| compound | space group | case | method | result |
|---|---|---|---|---|
| OsPS | P21/c | - | r2SCAN meta-GGA | calculated Eg 1.07 eV |
| zinc hexafluorostannate (ZnSnF6) | R-3, No. 148 | - | r2SCAN meta-GGA | root-mean-square displacement of zinc along the c axis at 298 K 0.090 Å; rms displacement of Zn perpendicular to c at 298 K 0.097 Å; root-mean-square displacement of tin along the c axis at 298 K 0.081 Å; rms displacement of Sn perpendicular to c at 298 K 0.088 Å; root-mean-square displacement of fluorine along the c axis at 298 K 0.122 Å; rms displacement of F perpendicular to c at 298 K 0.120 Å |
| C4H10Hg2O6P2 | P21/c, No. 14 | - | r2SCAN and r2SCAN+rVV10 | wavenumber of the highest-lying longitudinal polar phonon 3072 1/cm |
| InSeS | P21/c | at 600 K | r2SCAN+rVV10 | κph ∥ a 1.2 W m-1 K-1; b-axis lattice thermal conductivity 0.78 W m-1 K-1; lattice thermal conductivity along [001] 1.2 W m-1 K-1 |